Simulation summary

Compound; Symmetry; measured; Method; Shear modulus [GPa]; Elastic modulus (E) [GPa]
MoCo; P4/mmm; -; DFT-r2SCAN; 119; 304
FeNiAs2; P2_1/m; -; DFT-r2SCAN; 67; 165
NbVS6; Pm; -; r2SCAN+rVV10; 27; 67
FeO; I-4m2; FeO (cubic, Fm-3m): shear modulus 46.8 GPa (single crystal, isotropic average from single-crystal constants, nonstoichiometric wüstite, zero-pressure value of linear fit, GHz ultrasonic interferometry); r2SCAN+U; 29; 80
MoReAlSi3; P4_2/mnm; -; DFT-r2SCAN; 181.9; 428
Tl2Hg3PoTe3; P-1; -; r2SCAN+rVV10; 12; 31
clinopyroxene ZnSiO3; C2/c; -; DFT-r2SCAN; 52; 130
CoSi2P3; Imm2; -; DFT-PBEsol; 43; 114